{"formula": "LiPb", "sg": "R3̄m, rhombohedral", "xc": "r2SCAN meta-GGA", "energy of formation [eV per atom]": -0.24, "measured": "LiPb (β-brass type, Pm-3m): formation enthalpy -0.317 eV/atom (298 K)"}
{"formula": "FeNiO₆Y₂", "sg": "P2₁/c, monoclinic", "xc": "r²SCAN+U", "density [g/cm³]": 5.87, "energy above competing phases [meV/atom]": 12, "states at Fermi level [per eV per atom]": 0.12}
{"formula": "Co₃MnNiSc", "sg": "R3m, rhombohedral", "xc": "r2SCAN meta-GGA", "energy of formation [eV per atom]": -0.27}
{"formula": "BaXeF8", "sg": "I-4", "xc": "PBEsol, harmonic", "lowest optical phonon at Γ (negative if imaginary) by PBEsol [cm⁻¹]": 56, "highest phonon at Γ without the LO shift by PBEsol [cm⁻¹]": 504, "lowest phonon among the waves that double the cell (negative if imaginary) by PBEsol [cm⁻¹]": -14, "most imaginary phonon (negative, or 0 if there is none) by PBEsol [cm⁻¹]": -14, "top of the phonon spectrum by PBEsol [cm⁻¹]": 524}